First-principles data

When adsorbed CHCC on Al-terminated NiAl(100) is calculated with r²SCAN+rVV10//rev-vdW-DF2 (remark: the same calculation in rev-vdW-DF2 missed its lab check), the energy of formation from CH₄(g) and H₂(g) is 3.95 eV.
We ran RPBE//r²SCAN+rVV10 on the removal of one surface atom as TiF4(g) on rutile-phase TiO₂(110), fluorinated and restructured, with terminal and bridging F, 2 F having replaced each of 5.2 O per nm² (1.15 nm² surface cell) (remark: not checked against measurements; a rebuilt layer, which a real surface needn't reach; an upper bound; sensitive to the slab's thickness) and found that its minimum removal energy over the sites sampled, any ligands coming from the surface is 0.51 eV.
When the P–O complex (PIn–OP) in zinc-blende InP (charge +1, C3v symmetry, atom: the defect's O, with 3 In as neighbours) is calculated with r2SCAN (remark: further local modes may be missing), the Einstein wavenumber ν̃_E in the stiffest direction with the remaining atoms held fixed is 421 cm^-1, the Einstein wavenumber along the intermediate principal axis (all other atoms fixed) is 420 cm^-1 and the single-atom vibrational frequency in the softest direction with all other atoms frozen is 215 cm^-1.
When a bilayer of GaSe-type GaInS2 (S-In-Ga-S from the bottom) on SnSe2 in AbC AccA stacking (atomic planes listed from the bottom, A/B/C for anions, layers strained to share one in-plane unit cell) is calculated with LDA (remark: not checked against measurements), the interlayer spacing d (between the facing atomic planes) is 2.915 angstrom, the potential step (top vacuum minus bottom vacuum) is 317.3 mV, the interlayer shear mode (SM) frequency for rigid layers is 15.3 cm^-1 and the rigid-layer LBM frequency is 29.2 cm^-1.
When an In atom (with a share of the trapped electrons; neighbours O at 2.08, 2.10 and 2.12 Å; nearest metal Zn at 2.56 Å; 5.11 Å from the defect) at interstitial H (charge -1; as a hydroxyl; nearest metals Zn at 2.6 Å, Zn at 2.7 Å, In at 2.7 Å, Ga at 3.0 Å and Zn at 3.2 Å) in amorphous phase of In-Ga-Zn-O with 2:1:2 cation stoichiometry is calculated with HSE06 ΔSCF on r²SCAN geometries (remark: not checked against measurements; a learned potential made the glass; it may ionize in a larger cell; metals trap two of the electrons, and in HSE06 such forms are almost never as stable as charge +1; includes a lasting rearrangement of the glass; without the cell's charged background, about 0.2 eV higher per unit of positive charge), the indium 3d core-level binding energy minus its mean value in the film without defects is -0.71 eV.
We ran HSE06 on Ti-for-S substitution in a freestanding 1T-phase HfS₂ monolayer (remark: the same atoms are lower as another defect; such values missed their lab check) and found that its donor level (+1/0) above Ev is 1.88 eV, its donor level (+1/0) below Ec is 0.30 eV, its vacuum-aligned ε(+1/0) is -5.18 eV, its acceptor level (0/-1) above Ev is 2.27 eV, its acceptor level (0/-1) below Ec is -0.08 eV and its vacuum-aligned ε(0/-1) is -4.79 eV.
When Ag replacing Si (AgSi) in zinc-blende SiC (3C polytype, charge -2, spin 1/2, about C3v symmetry, nucleus: Si with 4 C at 1.82 to 1.90 Å, 4.97 Å from the atom with the most spin, mean of 3 alike) is calculated with r²SCAN on HSE06 geometries, the N↑ − N↓ in the atom's Voronoi cell is 0.013 electrons.
We ran PBEsol on polar orthorhombic (Pca21) HfO2 with Ho on 12.5% of the cation sites and compensating vacancies on 3.12% of the O sites (stress-free, one quasi-random Hf28Ho4O62 cell, single domain, axis 1 the long one and 3 along the polarization as counted from fluorite) (remark: not checked against measurements) and found that its stiffness coefficient C11 is 329 GPa, its stiffness coefficient C22 is 371 GPa, its stiffness coefficient C33 is 374 GPa, its stiffness coefficient C23 is 130 GPa, its stiffness coefficient C13 is 113 GPa and its stiffness coefficient C12 is 144 GPa.
We ran PBEsol on Au_5 on clean β-Si₃N₄(0001) (lowest-energy isomer identified, without surface reaction) (remark: the same calculation in r2SCAN+rVV10 missed its lab check; the surface is metastable, as it has a lower form) and found that its Eb = [n E_adatom/slab − E_cluster/slab − (n − 1) E_slab]/n is 0.50 eV and its E_(N−1) + E1 − EN (adsorbed clusters and isolated adatom) is 0.51 eV.
When the reaction BCl3 → BCl2* + Cl* (dissociative adsorption) on bare TiN(100) (1.16 nm² cell) is calculated with transition-state theory on r²SCAN+rVV10 (remark: this method missed its lab check on barriers), the log₁₀ of the first-order rate constant for reaction from the adsorbed state, in s⁻¹, at 100 °C is 11.1, the log₁₀ of the first-order rate constant for reaction from the adsorbed state, in s⁻¹, at 200 °C is 11.5, the log₁₀ of the first-order rate constant for reaction from the adsorbed state, in s⁻¹, at 300 °C is 11.8 and the log₁₀ of the first-order rate constant for reaction from the adsorbed state, in s⁻¹, at 400 °C is 11.9.
When H₂O₂* → 2 OH* on CO-precovered Rh(111) (9.9 CO/nm²) (surface cell area 1.01 nm²) is calculated with r²SCAN+rVV10//rev-vdW-DF2 (remark: not checked against measurements; the slab's lower magnetic state isn't used), the reaction energy with each species adsorbed separately is -2.61 eV.
When Pt_3/1T-PtSe₂ (monolayer) (lowest-energy isomer identified, without surface reaction) is calculated with rev-vdW-DF2 (remark: the same calculation in r2SCAN+rVV10 missed its lab check; rests on an intact structure that is metastable against reacting with the surface), the Eb = [n E_adatom/slab − E_cluster/slab − (n − 1) E_slab]/n is 0.57 eV, the E_(N−1) + E1 − EN (adsorbed clusters and isolated adatom) is 1.12 eV and the energy per atom relative to the bulk metal is 2.11 eV.
When dissolved Mg in Nb₂N (space group P3̄1m, #162) (chemical-potential range limited by precipitation of the pure elements or by vacancies forming spontaneously, without other compounds as competing phases) is calculated with r2SCAN (remark: not checked against measurements), the equilibrium interstitial diffusion activation energy Q in the Nb-rich limit, measured from its lowest-energy site is 6.91 eV and the equilibrium interstitial diffusion activation energy Q in the N-rich limit, measured from its lowest-energy site is 8.49 eV.
When an O atom (of a hydroxyl; neighbours Ga at 1.93 Å (which has 4 O), Zn at 2.07 Å (4 O), Zn at 2.31 Å (5 O); H at 0.969 Å; 0.97 Å from the defect) at interstitial H (charge +1; as a hydroxyl; nearest metals Ga at 2.5 Å, Zn at 2.6 Å, Zn at 2.9 Å, Zn at 2.9 Å and Zn at 3.0 Å) in amorphous Ga-Zn-O with Ga:Zn = 1:5 (1 eV smearing, energy calibration from the experimental ZnO peak position) is calculated with LAK with a full core hole on r²SCAN geometries (remark: such values missed their lab check; a learned potential made the glass), the X-ray absorption onset E_onset at the O K edge (0.25 Mb criterion) is 533.44 eV, the center of mass of the O K-edge XAS spectrum between 528 and 548 eV is 539.35 eV, the location of the 1st of 3 maxima in the O K-edge absorption cross-section is 535.8 eV, the energy of the 2nd of 3 peaks in the O K-edge XANES is 541.4 eV and the O K-edge XAS peak energy E_peak (3rd of 3) is 545.9 eV.
When a Si dangling bond (backed by one Ge, one O and one Si) near the interface of HfO₂/SiO₂ on Si₀.₇₅Ge₀.₂₅(001) strained to Si (0.6 Å into the Si0.75Ge0.25 from interface 1, the upper (001) face of Si0.75Ge0.25 against SiO2, total charge 0, reaction: Si-H + H2S → Si-SH + H2) is calculated with RPBE + transition-state theory with a kT/h prefactor (remark: one path at one site in one model; an end point may not be fully relaxed; the reactants have a lower arrangement; not checked against measurements), the lg(kf/s⁻¹), ZPE-corrected, at 125 °C is -32.1 and the lg(kf/s⁻¹), ZPE-corrected, at 400 °C is -13.5.
We ran RPBE on TaAl3 (space group I4/mmm) (D022 structure, in compression along [001], other stresses relaxed) and found that its true compressive stress at 0.8% compression is 2.02 GPa, its true compressive stress at 2% compression is 5.15 GPa, its true compressive stress at 4% compression is 10.6 GPa, its true compressive stress at 6% compression is 16.1 GPa, its true compressive stress at 8% compression is 21.7 GPa and its true compressive stress at 10% compression is 26.8 GPa.
When an extra Co atom in amorphous TiSi2O6 (charge 0, mean over cells' lowest sites) is calculated with HSE06 on r²SCAN geometries (remark: not checked against measurements; a learned potential made the glass; charge or spin leaves the guest in some cells; this method may prefer other sites), the incorporation energy relative to an isolated Co atom is -1.72 eV.
When Co replacing Y (CoY) in cubic Y₂O₃ (Y sublattice position coordinated by 6 O atoms, mean separation 2.28 Å, total spin magnetization 3 μB (charge state -1), 2 μB (charge state -2), metastable state of the -1 defect) is calculated with DD-r²SCAN, the generalised configuration coordinate offset ΔQ between the -1 and -2 charge states is 6.77 amu^½ Å and the largest atomic displacement between the -1 and -2 charge states is 0.81 angstrom.
When interstitial H near the interface of orthorhombic Hf0.5Zr0.5O2(100) on amorphous Al2O3 (6.4 Å into the orthorhombic Hf0.5Zr0.5O2 from interface 1, bonded to 1 O at charge +1, bonded to 1 Hf + 2 Zr at charge -1) is calculated with r2SCAN (remark: one site in one model; the H stays a proton, with its electrons on the stack's own atoms; the same calculation in HSE06 missed its lab check), the spacing of the (q/q−1) and (q+1/q) charge transition levels, U_eff = ε(q/q−1) − ε(q+1/q), at q = 0 is -2.44 eV.
When an O atom (bonded to 2 Ga and 1 Zn; 1.60 Å from the defect) at an O vacancy (charge 0; the missing O was bonded to 3 Ga; nearest metals Ga at 1.5 Å, Ga at 1.9 Å, Ga at 2.1 Å, Zn at 3.2 Å and Zn at 3.6 Å) in amorphous Ga-Zn-O with Ga:Zn = 1:1 is calculated with LAK on r²SCAN geometries (remark: such values missed their lab check; a learned potential made the glass; includes a lasting rearrangement of the glass), the ¹⁷O quadrupolar coupling constant C_Q is 5.25 MHz.
We ran rev-vdW-DF2 + harmonic transition-state theory on H out-diffusion at the Si/Ti-terminated (131) face of C54-type TiSi₂ (axes a < b < c, 1.4 H atoms/nm², from its most stable site up to 2.15 Å deep to that on the surface, no tunneling) (remark: not checked against measurements) and found that its common logarithm of the first-order rate constant (s⁻¹) at 200 °C is 11.6, its common logarithm of the first-order rate constant (s⁻¹) at 300 °C is 11.9 and its common logarithm of the first-order rate constant (s⁻¹) at 400 °C is 12.1.
When Rh migration by the vacancy mechanism in CoSi2 (space group Fm-3m) (on Co's site, paired with a vacancy of Co) is calculated with r2SCAN (remark: this method missed its lab check; an upper bound), the activation energy for diffusion with a frozen-in vacancy concentration is 2.45 eV.
We ran r2SCAN on vacancy-assisted Re migration in V₂AlC (space group P6₃/mmc, #194) (substituting for Al, as a complex with a vacant Al site) and found that its μ(Re) in the lowest-energy state is 0 Bohr magnetons, its ground-state relaxation volume is -2.2 Å^3, its closest Re-V contact in the lowest-energy structure is 2.67 angstrom and its closest Re-Al contact in the lowest-energy structure is 2.78 angstrom.
We ran rev-vdW-DF2 on the reaction Hf(cyclo[CCHCHCHCH])(Cp)* → Hf(cyclo[CCHCHCHCH])* + (Cp)* on Hf/N-terminated HfN(100) (remark: this method missed its lab check; DFT didn't follow the whole path) and found that its energy barrier for the surface reaction from the adsorbed initial state is 1.31 eV.